DFT results

- Mn substituting for Sc at the Σ5 (310)[001] symmetric tilt grain boundary in L1_2-Al3Sc, one segregated atom for every 1.06 nm² of boundary: DFT-PBEsol (remark: not checked against measurements) Rice-Wang embrittlement energy per solute atom, signed negative for embrittlers and positive for cohesion enhancers, solute not redistributed after cleavage 0.23 eV
- the reaction CH2CHOH* → CH2COH* + H* on Rh(111): harmonic transition-state theory on r2SCAN+rVV10//rev-vdW-DF2 (remark: the same calculation in rev-vdW-DF2 missed its lab check on barriers; the slab's lower magnetic state isn't used) lg(k_fwd/s⁻¹) at 200 °C 10.6, lg(k_fwd/s⁻¹) at 300 °C 11.1, lg(k_fwd/s⁻¹) at 400 °C 11.5, log10 of the reverse rate constant in s⁻¹ at 300 °C, per site at unit coverages 7.3, log₁₀ of the surface reaction probability per collision from the gas phase at 300 °C 0.0
- gaseous AlMe(NMe2)2⁻, doublet, anion of: bis(dimethylamido)(methyl)aluminium: ωB97X-D3(BJ) (remark: the ion is at best metastable) zero-point energy 5.382 eV
- clean (110) surface of molybdenum, S atom (bonded to H and C, and to 2 Mo of the surface) of intact adsorbed EtSH, at a coverage of 0.89/nm²: r2SCAN ΔSCF on r2SCAN+rVV10 geometries (remark: not checked against measurements; at best metastable, as a reacted form is lower) core-level S 2p3/2 binding-energy shift (relative to S bonded to H and C in gaseous EtSH, after adding the adsorbate-free surface's work function) -0.51 eV, initial-state part of the S 2p3/2 shift (relative to S bonded to H and C in gaseous EtSH, after adding the adsorbate-free surface's work function) 2.81 eV, final-state (screening) part of the S 2p3/2 shift (relative to S bonded to H and C in gaseous EtSH, after adding the adsorbate-free surface's work function) -3.32 eV
- low quartz (SiO2), Br on the O site (Br(O)), total magnetic moment 0 μB for q = +1 and 1 μB for q = 0: DD-r2SCAN configuration coordinate displacement ΔQ for the +1/0 transition 5.15 amu^½ Å, maximum displacement of any atom between the q = +1 and q = 0 geometries 0.87 angstrom
- adsorbed WCl5 on amorphous InGaZnO4 at an OH coverage of 6.9 groups per nm², not dissociated, surface concentration 0.86E14 cm-2: r2SCAN+rVV10 (remark: not checked against measurements; one small patch, and a learned potential made the glass; the surface is metastable, as it has a lower form; a bond of the surface opens) E_ads (negative for stable adsorption) -3.32 eV
- β-phase Si3N4(0001) with surface group densities of 6.0 nm⁻² (NH2) and 6.0 nm⁻² (NH), reaction N-H* + HfBr4 → N-HfBr3* + HBr (first ligand exchange), 1.50 nm² supercell: rev-vdW-DF2//r2SCAN+rVV10 (remark: r2SCAN+rVV10 missed its lab check on barriers; a lower path may exist) ETS − E(separated reactants) -0.31 eV, reverse barrier from an intermediate 0.62 eV
- an isolated pair of neutral Ag and In atoms, lowest electronic state found, spin-unrestricted: scalar-relativistic MP2 (remark: unlike r2SCAN's) difference between the numbers of majority- and minority-spin electrons at 1.5 Å 0.00
- silicon vacancy defect on the (112)-oriented surface of ThSi2-type LaSi2 terminated by Si atoms, unreconstructed, termination with the lowest surface energy: DFT (r2SCAN) (remark: this method missed its lab check on pure metals' adatoms; a lower path may exist; this ideal face wouldn't be stable in equilibrium) migration energy Em for motion along [-110] 3.40 eV, effective diffusion barrier along [-110], formation energy plus migration barrier, stoichiometric crystal at 300 °C 4.36 eV
- aqueous cleavage of the Si-N bond of SiF3-NHSiH3 (a cluster model of silicon nitride) by water (helped by NH4⁺), microsolvated by 3 extra waters, 1 mol/L etchant, associative route: B3LYP-D4/C-PCM (remark: this method missed its lab check; ωB97M-V's Si-N barriers are far below those from measured etch rates) Gibbs free energy increase at 25 °C between the two points that define the ωB97M-V barrier 29.9 kJ mol⁻¹
- thermal ALD of Ru on Ru(0001) from Ru(cymene)(chd), then O2, doses: 10 Pa for 2 s then 100 Pa for 10 s, with 5 s purges, chd: 1,3-cyclohexadiene, cymene: p-cymene: a mean-field microkinetic model on r2SCAN+rVV10//rev-vdW-DF2 (worse than guessing on published processes) (remark: this model missed its lab check; the model has no sink for the precursor's carbon, so any that stays limits growth; no sign that the precursor is stable) highest temperature of the ALD window, scanned from 50 to 400 °C 400 °C
- Al-doped antipolar orthorhombic Pbca Hf0.5Zr0.5O2 with 18.8% Al on the cation sites and 4.69% charge-compensating O vacancies on the O sites, cell and ions relaxed to zero stress, single Hf13Zr13Al6O61 SQS cell: DFT (r2SCAN) (remark: not checked against measurements) shortest cell edge in the pseudocubic setting 5.006 angstrom, middle pseudocubic lattice parameter 5.031 angstrom, length of the longest pseudocubic cell edge 5.166 angstrom
- Si(100)-(2×1), with one OH and one H on each dimer, and every OH on the same side of the row, C atom (in C3H6O2; bonded to 2 H and 2 C) of reacted EtCOOH (inserted into a surface Si-Si bond), coverage 0.85 per nm²: r2SCAN ΔSCF on r2SCAN+rVV10 geometries (remark: other products may be lower) C 1s core-level binding energy (CLBE, from the surface's pre-adsorption vacuum level, aligned to one measured peak) 289.49 eV
- antiparallel-stacked bilayer HfSe2 (AbC CbA), out-of-plane pressure of 2 GPa, stacking labeled bottom to top, anions in uppercase: rev-vdW-DF2 (remark: not checked against measurements; sensitive to the choice of valence shells) energy (enthalpy) measured from the AbC AcB registry 140.93 meV per unit cell, spacing of the atomic planes bounding the van der Waals gap 3.367 angstrom
- neutral Mn atom interacting with a neutral Cs atom in vacuum, lowest-energy state found, separate α and β spatial orbitals: scalar-relativistic MP2 (remark: unlike r2SCAN's) difference between the numbers of majority- and minority-spin electrons at 1.5 Å 2, difference between the numbers of majority- and minority-spin electrons at 2.8 Å 6, difference between the numbers of majority- and minority-spin electrons at 3 Å 6, difference between the numbers of majority- and minority-spin electrons at 3.25 Å 6
- gaseous RuCl(CO), name: carbonylchlororuthenium: binary-encounter-Bethe (BEB) theory on Hartree-Fock orbitals with an ωB97M-V threshold (remark: not checked against measurements; Hartree-Fock's electronic state may differ from DFT's; a ground state's spin is unsure) electron-impact TICS at 10 eV 0.0761 Å², electron-impact TICS at 12 eV 0.606 Å², electron-impact TICS at 15 eV 1.95 Å², electron-impact TICS at 20 eV 4.19 Å², electron-impact TICS at 30 eV 7.44 Å², electron-impact TICS at 50 eV 10.2 Å²